Simulation summary

Compound & Symmetry & Case & Theory & Remark & Defect formation enthalpy ΔHf [eV] \\
\hline
NbWMo2S8 & P3m1 & neutral S vacancy (site 4 of 8), 36-atom cell, from the pure elements & rev-vdW-DF2 & doubtful: it includes the strain energy of another functional's geometry & 2.86 \\
lead titanium oxide & P4mm & neutral oxygen vacancy (next to 2 Ti), 30-atom host supercell, chemical potentials taken from the elemental phases & PBEsol & doubtful: it includes the strain energy of another functional's geometry & 4.85 \\
Pt₆RhIr & P6̄m2 & neutral oxygen interstitial, 24-atom host supercell, chemical potentials taken from the elemental phases & PBE & doubtful: it includes the strain energy of another functional's geometry & 2.04 \\
LiTi2O4 & I41/amd & neutral O vacancy, 28-atom cell, from the pure elements & LDA & doubtful: it includes the strain energy of another functional's geometry & 6.83 \\
manganese aluminum oxide spinel & Fd3̄m & neutral manganese vacancy, 56-atom host supercell, chemical potentials taken from the elemental phases & r2SCAN & - & 5.26 \\
CaZn2Si2 & Imm2 & neutral Si interstitial, 25-atom cell, from the pure elements & LDA & - & 2.62 \\
W₂NbGeSi₅ & Cm & neutral germanium on the tungsten site (next to 2 Ge and 8 Si), 27-atom host supercell, chemical potentials taken from the elemental phases & r2SCAN & - & 4.79 \\
HfBe₅ & P6/mmm & neutral beryllium vacancy (8-fold site), 54-atom supercell, Be-rich conditions & PBE & - & 2.53 \\
NbTi₂N₃ & Immm & neutral niobium vacancy, 30-atom host supercell, chemical potentials taken from the elemental phases & PET-MAD-S 1.6 (machine-learned potential) & - & 1.15 \\
AlIn₂ScO₆ & R3 & neutral indium on the aluminum site, 40-atom host supercell, chemical potentials taken from the elemental phases & r2SCAN & doubtful: it includes the strain energy of another functional's geometry & 4.28 \\
TaNb₂TiC₄ & P2/m & neutral niobium on the tantalum site, 32-atom host supercell, chemical potentials taken from the elemental phases & PET-OMAD-S (machine-learned potential) & - & 0.22 \\
ZnScInO₄ & R3m & neutral oxygen vacancy (next to 1 Sc and 3 Zn), 28-atom host supercell, chemical potentials taken from the elemental phases & PBE+rVV10L & doubtful: it includes the strain energy of another functional's geometry & 4.36 \\
wurtzite cadmium(II) oxide & P6₃mc & neutral oxygen vacancy, 36-atom supercell, Cd-rich conditions & PET-OMat-S (machine-learned potential) & - & 0.50 \\
Nb₂Si₃C₅ & Cm & neutral silicon vacancy (site 1 of 2), 30-atom host supercell, chemical potentials taken from the elemental phases & r2SCAN & - & 2.58 \\
FeGa2Te4 & P-42m & neutral Te vacancy, 28-atom cell, from the pure elements & PBEsol & not the ground state & 2.27 \\
Mo2SeTe3 & P21/m & neutral Te vacancy (site 3 of 3), 24-atom cell, from the pure elements & r2SCAN+D3(BJ) & - & 2.18 \\
Al₃GaZn₂O₈ & R3̄m & neutral zinc vacancy, 28-atom host supercell, chemical potentials taken from the elemental phases & PET-OMat-S (machine-learned potential) & - & 6.15 \\
HfSiSe & P4/nmm & neutral Si-on-Se antisite, under -1% of biaxial strain in the (001) plane, 24-atom cell, from the pure elements & PBEsol & - & 2.27 \\
Pt₈Ti & I4/mmm & neutral platinum vacancy (next to 11 Pt and 1 Ti), 27-atom supercell, Pt-rich conditions & r2SCAN & doubtful: it includes the strain energy of another functional's geometry & 1.57 \\
beta-Si3N4 & P63/m & neutral O interstitial, 28-atom cell, Si-rich & r2SCAN & doubtful: it includes the strain energy of another functional's geometry & 1.68 \\
WMoSe₄ & P6̄m2 & neutral hydrogen interstitial, 24-atom host supercell, chemical potentials taken from the elemental phases & vdW-DF & doubtful: it includes the strain energy of another functional's geometry & 1.22 \\
SnSi2C3 & Imm2 & neutral C vacancy (4-fold site), 30-atom cell, from the pure elements & PBE+D3 & doubtful: it includes the strain energy of another functional's geometry & 1.72 \\
β-hafnium nitride chloride & - & neutral lithium interstitial, +1.6% biaxial epitaxial strain on (0001) (ordered-phase indexing), 24-atom simulation cell, elemental phases as reference & PBE+D3(BJ) & - & -0.87 \\
ZrHfSi₂O₈ & I4̄m2 & neutral zirconium on the silicon site (site 2 of 2), 36-atom host supercell, chemical potentials taken from the elemental phases & AM05 & doubtful: it includes the strain energy of another functional's geometry & 0.69 \\